Q: What does DFT (r2SCAN) give for WIr31 (Pm-3m)?
A: The density is 22.38 g/cm³, the energy above competing phases is 15 meV/atom, the cohesive energy is 7.18 eV/atom and the states at Fermi level is 0.92 per eV per atom.